DFT results

We ran MGGAC on massicot (PbO) ((100)-plane biaxial strain: +3.6%) and found that its average electron effective mass is 0.35 mₑ. We ran LMBJ on monoclinic As₂SO₂ in C2, monoclinic ((001)-plane biaxial strain: +4.5%) (remark: doubtful) and found that its average electron effective mass is 1.09 mₑ.